Computed values

When the product complex of the gas-phase protolysis Rh(MeCp)(chd) + CH3CH2OH → Rh(CH3CH2O)(chd) + MeCpH (singlet; MeCpH: 1-methylcyclopentadiene, chd: 1,3-cyclohexadiene) is calculated with ωB97X-D3(BJ), the Rh–C distance (bond broken in the reaction) is 2.23 Å, the Mayer bond order of the Rh–C bond broken in the reaction is 0.99, the H–O distance (bond broken in the reaction) is 4.47 Å, the Mayer bond order of the H–O bond broken in the reaction is 0.00, the rhodium–oxygen distance for the bond that the reaction forms is 1.96 Å and the MBO of the Rh–O bond that forms in the reaction is 0.62. When the transition state of the gas-phase ligand exchange Rh(EtCp)(CO)2 + AlH3 → RhH(CO)2 + AlH2(EtCp) (spin multiplicity 1, reaction step 2/2) is calculated with ωB97X-D3(BJ), the Rh–C distance (bond broken in the reaction) is 2.36 Å, the Mayer bond order of the Rh–C bond broken in the reaction is 0.67, the Al–H distance (bond broken in the reaction) is 1.80 Å, the Mayer bond order of the Al–H bond broken in the reaction is 0.40, the rhodium–hydrogen distance for the bond that the reaction forms is 1.69 Å and the MBO of the Rh–H bond that forms in the reaction is 0.51.